Calculated properties

* a free-standing (010) film of 6 cation layers cut from polar orthorhombic (Pca21) HfO2, polar axis c, with 1 × (O replaced by NH) on each face per 26 Å² cell: one-shot HSE06 on r2SCAN+rVV10 orbitals and geometries (remark: not checked against measurements; sensitive to the arrangement of H; the k-mesh can miss a band edge) electron affinity (from the bulk band edge, mean of both faces) 1.50 eV
* slab model of the tetragonal Hf0.5Zr0.5O2 (001) surface (P42/nmc, free-standing, 6 cation layers), top and bottom each with 1 extra O as peroxide per 26 Å² cell, alternating atomic layers of Hf and Zr, (hkl) in the 3.6 × 3.6 × 5.2 Å setting: HSE06 on r2SCAN+rVV10 geometries (remark: not checked against measurements; the k-mesh can miss a band edge) electron affinity (from the bulk band edge, mean of both faces) 3.01 eV
* a free-standing (110) film of 6 cation layers cut from tetragonal (P42/nmc) ZrO2, indexed on a 3.6 × 3.6 × 5.2 Å cell, with 2 × (O added as a peroxide) on each face per 26 Å² cell: HSE06 on r2SCAN+rVV10 geometries (remark: not checked against measurements; the k-mesh can miss a band edge) electron affinity (from the bulk band edge, mean of both faces) 3.50 eV